Computed values

With r²SCAN, we obtain for Ru2PdGa3 (Cmmm, No. 65) a mean Bader basin volume (Ru) of 16.5 Å³, a mean Bader basin volume (Pd) of 16.1 Å³ and a mean Bader basin volume (Ga) of 11.1 Å³.
Calculations on K2Cd(SeO4)2·2H2O (P-1) with r²SCAN yield a mean Bader basin volume (K) of 19.6 Å³, a mean Bader basin volume (Cd) of 14.6 Å³, a mean Bader basin volume (H) of 1.7 Å³, a mean Bader basin volume (Se) of 8.5 Å³ and a mean Bader basin volume (O) of 17.1 Å³.
With r²SCAN, we obtain for Y5ZrZn6 (Cmmm, No. 65) a mean Bader basin volume (Y) of 17.3 Å³, a mean Bader basin volume (Zr) of 19.3 Å³ and a mean Bader basin volume (Zn) of 26.0 Å³.
With r²SCAN, we obtain for LaTiAs (P4/nmm) a mean Bader basin volume (La) of 26.5 Å³, a mean Bader basin volume (Ti) of 14.1 Å³ and a mean Bader basin volume (As) of 28.1 Å³.
With r²SCAN, we obtain for CdSe2O5 (C2/c, No. 15) a mean Bader basin volume (Cd) of 14.5 Å³, a mean Bader basin volume (Se) of 15.6 Å³ and a mean Bader basin volume (O) of 15.2 Å³.
With r²SCAN, we obtain for RbKIn2O2 (Cm, No. 8) a mean Bader basin volume (Rb) of 26.6 Å³, a mean Bader basin volume (K) of 22.0 Å³, a mean Bader basin volume (In) of 32.1 Å³ and a mean Bader basin volume (O) of 15.9 Å³.
With r2SCAN+rVV10, we obtain for NaYP2Se6 (P-1) a mean Bader basin volume (Na) of 10.3 Å³, a mean Bader basin volume (Y) of 15.5 Å³, a mean Bader basin volume (P) of 14.4 Å³ and a mean Bader basin volume (Se) of 32.6 Å³.
With r²SCAN, we obtain for Sr5Ga5Si (P-6m2) a mean Bader basin volume (Sr) of 21.6 Å³, a mean Bader basin volume (Ga) of 26.0 Å³ and a mean Bader basin volume (Si) of 53.9 Å³.
Calculations on C4H6NiS6 (P21/c, No. 14) with r2SCAN+rVV10 yield a mean Bader basin volume (Ni) of 13.5 Å³, a mean Bader basin volume (C) of 10.5 Å³, a mean Bader basin volume (H) of 6.3 Å³ and a mean Bader basin volume (S) of 25.3 Å³.
Calculations on Na2Pb(CO3)2 (R-3, No. 148) with r²SCAN yield a mean Bader basin volume (Na) of 8.4 Å³, a mean Bader basin volume (Pb) of 23.0 Å³, a mean Bader basin volume (C) of 3.3 Å³ and a mean Bader basin volume (O) of 16.1 Å³.
Calculations on Zn2P2S7 (C2, No. 5) with r²SCAN yield a mean Bader basin volume (Zn) of 13.2 Å³, a mean Bader basin volume (P) of 10.3 Å³ and a mean Bader basin volume (S) of 27.4 Å³.
Calculations on Rh2B (Fdd2, No. 43) with r²SCAN yield a mean Bader basin volume (Rh) of 14.4 Å³ and a mean Bader basin volume (B) of 6.5 Å³.